{"compound": "TiSiO4", "space_group": "C2", "system": "Ta substituting for Ti, 1 in 6", "method": "SevenNet-0 (machine-learned potential)", "ΔE_sub [eV]": 1.15}
{"compound": "BiSb3Se2Te4", "space_group": "Pm", "system": "sheet, 1 layer", "method": "HSE06@PBE", "calculated E_g^dir [eV]": 1.361}
{"compound": "InGaSeTe", "system": "neutral Se on the Te site (Se_Te) in a sheet, supercell of 36 atoms", "method": "PBE+D3(BJ)", "remark": "doubtful", "E_vac − E_CBM [eV]": 4.37}
{"compound": "Hg2STe(11-20) surface", "space_group": "P3m1", "system": "8.8 Å thick", "method": "DFT-PBE", "E_vac − E_CBM [eV]": 4.32}
{"compound": "MgCdSSe", "space_group": "Pmm2", "system": "neutral S-on-Se antisite, 32-atom cell, from the pure elements", "method": "DFT-r2SCAN", "formation energy E_f [eV]": -0.27}
{"compound": "Cd", "system": "(001) film, about 11 Å thick, with Mn for the outermost Cd", "method": "DFT-PBE", "WF [eV]": 3.67}
{"compound": "zinc-blende SiGe(110) surface", "system": "H-terminated 3.9 Å slab", "method": "DFT (LDA)", "remark": "doubtful: it includes the strain energy of another functional's geometry", "surface energy γ relative to the bulk crystal and gas-phase H2 [J/m²]": 0.065}
{"compound": "Mg6S2Se3Te", "space_group": "P3m1", "system": "Br substituting for Se (site 1 of 3), 1 in 12", "method": "DFT-r2SCAN", "a-axis lattice constant [angstrom]": 4.200, "unit-cell parameter c [angstrom]": 20.56, "mean dopant-site bond length (CN = 4) [angstrom]": 2.768, "relative change in mean atomic volume [%]": 0.413}
{"compound": "CrI2", "space_group": "Cmc21", "system": "sheet, 1 layer", "method": "PBE+U", "maximum atom-resolved spin moment [μ_B]": 3.808}
{"compound": "CdSn2O3(100) surface", "space_group": "C2/m", "system": "9.1 Å thick", "method": "vdW-DF-C09", "remark": "doubtful: it includes the strain energy of another functional's geometry", "specific surface energy [J/m²]": 0.73}
{"compound": "Ga2SbBi(11-20) surface", "space_group": "R3m", "system": "6.7 Å thick", "method": "DFT-PBE", "average nearest-neighbour interatomic distance [angstrom]": 2.716, "separation of the film's two opposite outermost atomic planes [angstrom]": 5.103, "shortest nearest-neighbor distance [angstrom]": 2.684}
{"compound": "GaB3N2P2", "space_group": "Cm", "method": "DFT-r2SCAN", "mean atomic volume [A^3/atom]": 11.1}
{"compound": "cubic GaP(110) surface", "system": "3.9 Å thick", "method": "r²SCAN+rVV10", "E_vac − E_CBM [eV]": 3.70, "experimental value": "electron affinity 3.45 eV (single crystal, (110) face, cleaved surface, approximate preliminary value, photoemission)"}
{"compound": "Ga2AlPAs2", "space_group": "Imm2", "method": "DFT-PBEsol", "remark": "doubtful", "electron band mass [m₀]": 0.08}
{"compound": "In4GaAs5(100) surface", "space_group": "Imm2", "system": "4.3 Å thick", "method": "DFT-PBE", "E_vac − E_CBM [eV]": 3.63}
{"compound": "SnSiO4(110) surface", "space_group": "I4_1/amd", "system": "7.0 Å thick", "method": "DFT-PBE", "ionization potential [eV]": 7.85}
{"compound": "ScCoTe", "space_group": "F-43m", "system": "(110) surface, 8.6 Å film", "method": "DFT-PBE", "average nearest-neighbour interatomic distance [angstrom]": 2.505, "separation of the film's two opposite outermost atomic planes [angstrom]": 6.706, "shortest nearest-neighbor distance [angstrom]": 2.381}
{"compound": "L10 PdAu(110) surface", "system": "8.0 Å thick", "method": "DFT-PBEsol", "WF [eV]": 5.43}
{"compound": "L11 PtCu", "space_group": "R-3m", "system": "(10-10) surface, 6.3 Å film", "method": "DFT-PBE", "specific surface energy [J/m²]": 1.79}
{"compound": "Y2InN3", "space_group": "I4/mmm", "system": "neutral Y on the In site (Y_In), 30-site supercell, all Δμ = 0 relative to the elemental phases", "method": "SevenNet-l3i5 (machine-learned potential)", "formation energy E_f [eV]": -4.01}
{"compound": "ZrW2N3", "space_group": "Cmc2_1", "method": "DFT-PBEsol", "formation enthalpy [eV per atom]": -0.81}
{"compound": "HfZr2S6", "system": "sheet", "method": "DFT-HSE06", "ionization potential [eV]": 6.95}
{"compound": "HfZrSi2O8", "space_group": "I-4m2", "system": "B atom occupying a Si lattice site (B_Si) (site 2 of 2), dopant: B, 16.7%", "method": "DFT-PBE", "a-axis lattice constant [angstrom]": 6.633, "unit-cell parameter c [angstrom]": 5.951, "mean dopant-site bond length (CN = 4) [angstrom]": 1.498, "relative change in mean atomic volume [%]": -1.580}
{"compound": "Ga12SbTe8Se3", "space_group": "P31m", "system": "middle one of the dopant pairs", "method": "PBE+D3", "remark": "doubtful: it includes the strain energy of another functional's geometry", "E(pair) − E(isolated defects) [eV]": 0.074}
{"compound": "CdCl2", "space_group": "P-4m2", "system": "two-dimensional crystal, thickness of 2 layers", "method": "PBE+D3(BJ)", "ionization potential [eV]": 7.87}
{"compound": "GeSi2C2Sn", "space_group": "P3m1", "method": "DFT-PBEsol", "formation enthalpy [eV per atom]": 0.47}
{"compound": "ZrTaB4", "space_group": "P6/mmm", "system": "Hf atom occupying a Zr lattice site (Hf_Zr), sublattice concentration 1/4", "method": "DFT-PBE", "density of electronic states g(E) within roughly 0.4 eV on either side of the Fermi level [states/eV per atom]": 0.231}
{"compound": "SnSi4C5", "space_group": "R3m", "system": "P substituting for Si (site 2 of 4), 1 in 12", "method": "DFT-PBE", "remark": "doubtful: the moment doesn't fit the electron count, so bands are partly filled on this k-mesh", "total magnetic moment per cell [μ_B]": 0.628, "maximum atom-resolved spin moment [μ_B]": 0.023}
{"compound": "Cd2SSe(11-20) surface", "space_group": "R3m", "system": "4.2 Å thick", "method": "DFT-PBE", "ionization potential [eV]": 5.80}
{"compound": "epsilon-Cu3Sn(100) surface", "space_group": "Pmmn", "system": "8.5 Å thick", "method": "PBE+D3(BJ)", "WF [eV]": 4.59}
{"compound": "MgAl4HfN6", "space_group": "Cm", "method": "PET-OMAD-S (machine-learned potential)", "mean atomic volume [A^3/atom]": 11.4}
{"compound": "MgMnN2", "space_group": "I-42d", "method": "DFT-PBEsol", "remark": "doubtful", "formation enthalpy [eV per atom]": -0.58}